Computed values

Q: What does ωB97X-D3(BJ) give for gaseous HfH3⁻ (singlet, anion of: hafnium trihydride) (remark: a ground state's spin is unsure)?
A: The Hf(center)–H(ligand) distance is 1.919 Å and the hydrogen–hafnium–hydrogen angle is 120 deg.

Task: estimate the rev-vdW-DF2 result for Hf-substituted NbSi₂(10-12) (Si-terminated, one Si → Hf, site depth 1.9 Å) (remark: this method missed its lab check on pure metals).
Answer: ΔE_sub (Hf from Hf(s), Si to Si(s)) 1.55 eV and impurity segregation energy, E(this site) − E(same site type 4.1 Å deep) 0.11 eV

Q: What does optB88-vdW//r2SCAN+rVV10 give for the reaction HfCl4 → HfCl3* + Cl* at a full inhibitor layer of pyridine (bound by pyridine → C5H4N* + ½ H2; 4.7 per nm²), less one molecule per cell, on bare W(110) (1.48 nm² cell) (remark: not checked against measurements; a higher saddle may lie on the way; the inhibitors move aside, over an unknown barrier)?
A: The transition-state level, with the zero of energy at the separated reactants is -0.65 eV, the activation barrier from the adsorbed state is 1.53 eV and the transition-state destabilization by the inhibitor (positive if raised), inhibited minus uninhibited surface at their respective best sites is 1.80 eV.

Task: estimate the rev-vdW-DF2 result for CH₃N(C)CH₂CH(a) → CH₃N(C)CH₂C(a) + H(a) on CoAl(110)-Al/Co (remark: the program warned about an electronic state).
Answer: length of the breaking C-H bond in the transition state 1.54 Å, magnitude of the imaginary vibrational wavenumber at the saddle point, slab kept rigid 648 cm⁻¹, q_ads(TS), net Bader charge -1.33 e and E_ZPE(TS) − E_ZPE(IS) -0.09 eV

Q: What does PBE0-D3(BJ)//ωB97X-D3(BJ) give for the loss of NO from Rh(CO)₃(NO) to give Rh(CO)₃ in the gas phase (remark: not checked against measurements)?
A: The bond dissociation energy at 0 K is 1.45 eV.

Task: estimate the r2SCAN-D4//ωB97X-D3(BJ) result for the gas-phase ion-pair formation e⁻ + Hthd → (CH3)3CCCHC(O)C(CH3)3⁺ + OH⁻ + e⁻ (parent molecule: 2,2,6,6-tetramethyl-3,5-heptanedione (enol)) (remark: not checked against measurements).
Answer: thermochemical threshold at 0 K 10.26 eV

Task: estimate the LAK on r2SCAN geometries result for an H that isn't a hydroxyl's at interstitial H (charge 0; with a neutral H atom or a hole on O) in a-InGaZnO₄ (low density, 5.24 g/cc) (remark: a learned potential made the glass; such forms are almost never the stable ones; some sites ionize in HSE06).
Answer: average isotropic ¹H hyperfine coupling constant over 7 sites 942 MHz, lowest ¹H A_iso among 7 sites 695 MHz, ¹H isotropic hyperfine parameter (upper end of the range over 7 sites) 1220 MHz and 1σ scatter of the ¹H Fermi contact coupling over 7 sites 201 MHz

Task: estimate the HSE06 result for substitutional Al on the In site in ZB indium monophosphide (charge-neutral).
Answer: isotropic on-site force constant of Al 9.7 eV/Å²

Q: What does PBE0-D3(BJ) give for gaseous [Sc(NEtMe)3]2?
A: The electric dipole moment is 0.64 D, the HOMO eigenvalue is -5.57 eV, the computed E_gap (HOMO-LUMO) is 5.02 eV, the zero-point vibrational correction is 1732.0 kJ/mol, the S°_298 is 969 J/(mol K) and the harmonic IR peak position of the most intense band is 2942 cm⁻¹.

Q: What does ωB97M(2)//PBE0-D3(BJ) give for the gas-phase reaction Si(iBu)Cl3 → SiHCl3 + Me2C=CH2 (remark: not checked against measurements)?
A: The ΔH‡_298K for a single step is 293.3 kJ/mol.

Q: What does scalar-relativistic r2SCAN give for an isolated pair of neutral Os and Pt atoms (lowest electronic state found, positive if the Pt end is positive)?
A: The dipole moment at a separation of 1.6 Å is 1.01 D, the dipole moment at a separation of 1.8 Å is -0.38 D, the dipole moment at a separation of 2 Å is -0.66 D and the dipole moment at a separation of 2.2 Å is -1.02 D.

Q: What does ωB97M-V//PBE0-D3(BJ) give for the gas-phase reaction BMe2(OEt) → BHMe2 + MeCHO (remark: not checked against measurements)?
A: The ΔH‡_298K for a single step is 220.5 kJ/mol, the G_TS − G_reactants at 298 K and 1 bar, single step is 220 kJ/mol, the G_TS − G_reactants at 500 K and 1 bar, single step is 219 kJ/mol and the G_TS − G_reactants at 700 K and 1 bar, single step is 218 kJ/mol.

Q: What does PBEsol give for B-doped zinc-blende AlN (12.5% of cations replaced) (zero pressure, one Al₄₂B₆N₄₈ SQS) (remark: not checked against measurements)?
A: The ΔE relative to wurtzite is 36.5 meV per formula unit.

Q: What does transition-state theory on optB88-vdW//r2SCAN+rVV10 give for the reaction Ru(tmm)(CO)3 → Ru(tmm)(CO)2* + CO* (Ru(tmm)(CO)3 = tricarbonyl(trimethylenemethane)ruthenium) at a full inhibitor layer of butylamine (bound by BuNH2 → C4H10N* + ½ H2; 5.6 per nm²) on pristine (100) surface of TiN (supercell area 1.78 nm², p_gas = 10 Pa) (remark: not checked against measurements; from a constrained structure, not a true saddle; its electronic state is in doubt; with estimated vibrations)?
A: The log k (base 10, k in s⁻¹) for the surface reaction from the adsorbed state at 250 °C is -27.3.

Q: What does r2SCAN-D4//ωB97X-D3(BJ) give for the gas-phase DEA reaction PtBr₂(CO)₂ + e⁻ → PtBr(CO)₂⁻ + Br (remark: not checked against measurements)?
A: The thermochemical threshold at 0 K is -0.32 eV.

Task: estimate the ωB97X-D3(BJ) result for gaseous AcOEt⁺ (doublet, cation of: ethyl acetate).
Answer: zero-point vibrational energy 3.178 eV

Q: What does RPBE ΔSCF on r2SCAN+rVV10 geometries give for a C atom (in C6H6N; bonded to H and 2 C, and to Ru of the surface; C-C 1.43 to 1.44 Å, C-surface Ru 2.17 Å; one of 3 alike) of the adsorbed product of the step aniline → NHPh* + H* (aniline dissociates at a bond to H) on bare Ru(0001) slab (adsorbed at an areal density of 0.99/nm²) (remark: not checked against measurements; the product may have lower forms)?
A: The C 1s BE shift from C coordinated to H and 2 C in gaseous aniline (bonds to heavy atoms 1.39 and 1.40 Å), aligned to the vacuum level by adding the WF of the adsorbate-free surface is -0.70 eV.

Q: What does r2SCAN+rVV10 give for the reaction C2H4(g) → C2H4* (addition to dangling bonds; one C atom bonds to the bare site) at a bare C atom at a step's edge on H-precovered 4H-SiC(0001) surface with bilayer steps, bare only where the reaction needs open sites (neighbouring C capped by H, 2.62 nm² simulation cell) (remark: not checked against measurements)?
A: The binding energy before reaction (negative if bound) is -0.25 eV and the reaction energy ΔE, separated reactants → product is -0.53 eV.

Task: estimate the ωB97M-V/SMD//B3LYP-D4 result for the aqueous cleavage of the Si-N bond of Si(NH2)3-NHSiH3 (a cluster model of silicon nitride) by water (helped by acetic acid) (associative attack at 1 molar etchant, with 3 more water molecules included explicitly) (remark: this method missed its lab check; ωB97M-V's Si-N barriers are far below those from measured etch rates).
Answer: Gibbs energy of activation at 25 °C taken as the largest increase from the reactants or any preceding minimum 25.3 kJ/mol, base-10 logarithm of the per-bond Eyring rate in s⁻¹ at 25 °C and an etchant concentration of 1 mol L⁻¹ 8.4 and base-10 logarithm of the second-order rate constant per bond in L/(mol·s) from the Eyring equation at 25 °C and infinite dilution 8.4

Q: What does optB88-vdW//rev-vdW-DF2 give for the reaction CH3O* → HCHO* + H* on Si-terminated PtSi(011) (axes b < a < c) (remark: the same calculation in rev-vdW-DF2 missed its lab check)?
A: The activation energy from the adsorbed reactant is 1.41 eV.

Q: What does PBEsol ΔSCF on r2SCAN+rVV10 geometries give for a Br atom (bonded to Al; accepting an H bond from O; one of 2 alike) of intact adsorbed AlBr3 on α-cristobalite SiO₂(101) surface with 4.9 single silanol groups per nm² (adsorbed at an areal density of 0.61/nm²) (remark: its lab check passed, but had no case like this)?
A: The Br 3d5/2 binding energy (referenced to the vacuum level of the adsorbate-free surface, calibrated to one measured line) is 75.19 eV.

Task: estimate the r2SCAN result for Mg on Hf's site next to Si on Hf's site in HfO2 (Pca21) (in its lowest form at each charge) (remark: not checked against measurements).
Answer: relaxation volume (charge state -2, electron reservoir at the VBM) -2.0 Å3, relaxation volume ΔV_rel of the -2 charge state, Fermi energy at the conduction band edge -5.6 Å3, linear strain dependence of the formation energy under in-plane biaxial tension on (001), defect charge -2, Fermi level pinned at the valence band edge 120 meV/% and strain derivative of the defect formation energy under uniaxial tension along [100], charge state -2, Fermi level at the VBM 43 meV/%

Task: estimate the LAK ΔSCF on r2SCAN geometries result for an O atom (of a hydroxyl; neighbours Zn at 2.01 Å (which has 4 O), In at 2.17 Å (5 O), In at 2.30 Å (6 O); H at 1.002 Å; 1.0 Å from the defect) at interstitial H (charge +1; as a hydroxyl; nearest metals Zn at 2.2 Å, Ga at 2.5 Å, In at 2.7 Å, In at 2.7 Å and In at 2.7 Å) in a-In–Ga–Zn–O with cation ratio In:Ga:Zn = 5:1:3 (remark: a learned potential made the glass; the structure isn't a minimum in HSE06; without the cell's charged background, about 0.2 eV higher per unit of positive charge).
Answer: E_B(O 1s) − ⟨E_B(O 1s, defect-free film)⟩ 1.58 eV

Task: estimate the binary-encounter-Bethe (BEB) theory on Hartree-Fock orbitals with an ωB97M-V threshold result for gaseous SeBr3 (name: selenium tribromide) (remark: not checked against measurements).
Answer: maximum total electron ionization cross section σ_max 15.5 Å² and electron energy at which the ionization cross section peaks 62 eV